{"formula": "ordered Sn₀.₁₂₅Ge₀.₃₁₂₅Si₀.₅₆₂₅", "sg": "P1", "case": "neutral Si vacancy (V_Si) (site 4 of 9), 32-atom simulation cell, with respect to the elemental phases", "xc": "vdW-DF-C09", "remark": "doubtful: it includes the strain energy of another functional's geometry", "defect formation energy [eV]": 1.21}
{"formula": "ordered CdS₀.₁₂₅Se₀.₂₅Te₀.₆₂₅", "sg": "Pmm2", "case": "neutral Cd vacancy (V_Cd) (next to 2 Se and 2 Te), 32-atom simulation cell, with respect to the elemental phases", "xc": "MACE-MPA-0 (machine-learned potential)", "defect formation energy [eV]": 1.80}
{"formula": "NbVO₄", "sg": "C2/c", "xc": "DFT-PBEsol", "average volume per atom [Å^3/atom]": 9.8}
{"formula": "Co₅NbSc₄", "sg": "P4/mmm", "case": "(101) face, d_slab = 12.1 Å", "xc": "HISS", "calculated bandgap energy [eV]": 0.00}
{"formula": "Al₂GaCu₅", "sg": "I4/mmm", "case": "(100) face, d_slab = 4.2 Å", "xc": "DFT-PBEsol", "surface energy [J m⁻²]": 1.24}
{"formula": "wurtz-stannite GaCd₂AgSe₄", "sg": "Pmn2₁", "xc": "PET-OMAD-S+D3(BJ) (machine-learned potential)", "G_Hill [GPa]": 15.12, "VRH-averaged elastic modulus E [GPa]": 41.77, "νH": 0.381, "longitudinal sound velocity vl (polycrystalline) [km/s]": 3.659, "shear sound speed (polycrystalline) [km/s]": 1.603, "elastic-constant Debye temperature TD [K]": 183.4}
{"formula": "Al₂GaB₂N₅", "sg": "Imm2", "case": "(010) face, d_slab = 14.3 Å", "xc": "DFT-PBEsol", "surface energy [J m⁻²]": 2.92}
{"formula": "NaFeF3", "sg": "Pnma", "case": "(100) surface, 5.7 Å film", "xc": "DFT-r2SCAN", "remark": "doubtful: the result may have an error that comes from the set-up or the analysis", "maximum atom-resolved spin moment [μB]": 3.444}
{"formula": "TiZr₂S₆", "case": "2D sheet", "xc": "DFT-r2SCAN", "E_vac − E_VBM [eV]": 6.60}
{"formula": "MoSTe", "sg": "Pnma", "case": "substitutional P on the Te site (P_Te), on 1 of 8 sublattice sites", "xc": "rVV10", "calculated largest energy gap near the Fermi level [eV]": 0.413, "calculated energy of the lowest unoccupied state relative to the highest occupied state [eV]": 0.000}
{"formula": "Sc₅YS₆", "sg": "C2/m", "case": "neutral Sc vacancy (V_Sc) (site 1 of 3), 36-atom simulation cell", "xc": "DFT-r2SCAN", "average outward breathing displacement of the defect's nearest neighbours [angstrom]": 0.023, "maximum host-atom displacement [angstrom]": 0.058}
{"formula": "CoPt8", "sg": "I4/mmm", "case": "(100) surface, 8.2 Å film", "xc": "vdW-DF2", "remark": "doubtful: it includes the strain energy of another functional's geometry", "surface energy [J m⁻²]": 1.27}